Crystal & Theory & Remark & E$_{act}$ vs. separately adsorbed reactants [eV] \\
\hline
the reaction cyclo[CCHCHCHCHCH]* + O* → cyclo[CCCHCHCHCH]* + OH* on Ru(0001) & rev-vdW-DF2 & this method missed its lab check & 1.77 \\
the reaction (CH3)2NNH2* + O* → CH3N(CH2)NH2* + OH* on Mo(110) & optB88-vdW//rev-vdW-DF2 & the same calculation in rev-vdW-DF2 missed its lab check & 1.40 \\